N vacancy in an a-Al2O3 stack contacted on both sides by TiN(001) electrodes, in the interfacial atomic layer of the electrode at interface 1, 1 Al and 5 Ti nearest neighbours, areal density 8.6×10¹³ cm⁻²
functional: GGA-PBEsol
remark: one site in one model; only its sign was checked against measurements
shift of the electron barrier (positive if the effective work function rises): -0.03 eV

reaction Ti(CH3CH(CH3)O)4(g) + 2 SiH2I2(g) → TiSi2(s) + 4 CH3C(CH3)O(g) + 2 H2(g) + 4 HI(g)
functional: optB88-vdW//rev-vdW-DF2
remark: this method missed its lab check, putting depositions too far uphill
electronic reaction energy: 8.49 eV
reaction free energy with each gas at 1 bar (200 °C): 2.80 eV
reaction free energy with each gas at 1 bar (300 °C): 1.80 eV
reaction free energy with each gas at 1 bar (400 °C): 0.79 eV

pristine α-Al2O3(0001), ordered monolayer of the thiol C2H6S (R-SH → RS* + H*, R = ethyl, H* on a surface anion)
functional: r2SCAN+rVV10 on rev-vdW-DF2 geometries
remark: this kind of calculation missed its lab check
packing density with the lowest energy per molecule (out of 2.56, 3.41 and 5.11): 2.56 molecules/nm²

Al1 As1 (space group F-43m, #216), Frank partial of interstitial type, 1/3⟨111⟩ partial dislocation, line along ⟨110⟩, fault in the (111) plane, core configuration of lowest energy found, periodic dipoles with 19 Å between cores
functional: r2SCAN meta-GGA
remark: not checked against measurements; the cell has little or no gap, so it may not be converged
shortest Al-As bond (at the As core): 2.36 Å
longest Al-As bond (at the As core): 2.66 Å
shortest As-As bond (at the As core): 2.45 Å
longest As-As bond (at the As core): 2.52 Å